Calculated properties

## the gas-phase dissociation WF6 → WF5 + F
B2GP-PLYP-D3(BJ)//ωB97X-D3(BJ) results
remark: not checked against measurements
bond dissociation energy (BDE) at 0 K: 5.06 eV

## gas-phase dissociation Cu(vtms) → Cu + SiMe3(vinyl), vtms: vinyltrimethylsilane
CCSD(T)//ωB97X-D3(BJ) results
remark: not checked against measurements
bond dissociation energy (BDE) at 0 K: 0.54 eV

## cleavage of the SiHBrI–F bond in gas-phase SiHFBrI
PBE0-D3(BJ)//ωB97X-D3(BJ) results
remark: not checked against measurements
bond dissociation energy (BDE) at 0 K: 6.13 eV

## splitting of CaF(g) into atomic calcium and atomic fluorine
B2GP-PLYP-D3(BJ)//ωB97X-D3(BJ) results
remark: not checked against measurements
bond dissociation energy (BDE) at 0 K: 5.40 eV

## cleavage of the ReOCl₂–Cl bond in gas-phase ReOCl₃
B2GP-PLYP-D3(BJ)//ωB97X-D3(BJ) results
remark: not checked against measurements
bond dissociation energy (BDE) at 0 K: 3.11 eV

## gas-phase dissociation Ta(NtBu)(NEtMe)2 → Ta(NEtMe)2 + NtBu
B2GP-PLYP-D3(BJ)//ωB97X-D3(BJ) results
remark: not checked against measurements
bond dissociation energy (BDE) at 0 K: 6.14 eV

## cleavage of the SbHF–F bond in gas-phase SbHF₂
ωB97M-V//ωB97X-D3(BJ) results
remark: not checked against measurements
bond dissociation energy (BDE) at 0 K: 4.61 eV

## gas-phase dissociation Rh(allyl)3 → Rh(allyl)2 + allyl
r2SCAN-D4//ωB97X-D3(BJ) results
remark: not checked against measurements
bond dissociation energy (BDE) at 0 K: 1.90 eV

## cleavage of the InF(OH)–F bond in gas-phase InF₂(OH)
CCSD(T)//ωB97X-D3(BJ) results
remark: not checked against measurements
bond dissociation energy (BDE) at 0 K: 4.53 eV

## Cu–NH₃ bond cleavage in gas-phase Cu(NH₃)
CCSD(T)//ωB97X-D3(BJ) results
remark: not checked against measurements
bond dissociation energy (BDE) at 0 K: 0.58 eV

## cleavage of the AlH(SiH₃)–H bond in gas-phase AlH₂(SiH₃)
CCSD(T)//ωB97X-D3(BJ) results
remark: not checked against measurements
bond dissociation energy (BDE) at 0 K: 3.51 eV

## loss of SiH₃ from Zr(SiH₃)₄ to give Zr(SiH₃)₃ in the gas phase
CCSD(T)//ωB97X-D3(BJ) results
remark: not checked against measurements
bond dissociation energy (BDE) at 0 K: 2.37 eV

## cleavage of the WO–O bond in gas-phase WO₂
B2GP-PLYP-D3(BJ)//ωB97X-D3(BJ) results
remark: not checked against measurements; a ground state's spin is unsure
bond dissociation energy (BDE) at 0 K: 6.89 eV

## gas-phase dissociation Sn(iPr)(NMe2)2 → Sn(NMe2)2 + iPr
B2GP-PLYP-D3(BJ)//ωB97X-D3(BJ) results
remark: not checked against measurements
bond dissociation energy (BDE) at 0 K: 0.58 eV

## loss of SiH₃ from Bi(SiH₃)₂ to give Bi(SiH₃) in the gas phase
PBE0-D3(BJ)//ωB97X-D3(BJ) results
remark: not checked against measurements
bond dissociation energy (BDE) at 0 K: 2.00 eV

## gas-phase dissociation MoO2(NMe2)2 → MoO2(NMe2) + NMe2
r2SCAN-D4//ωB97X-D3(BJ) results
remark: not checked against measurements
bond dissociation energy (BDE) at 0 K: 3.27 eV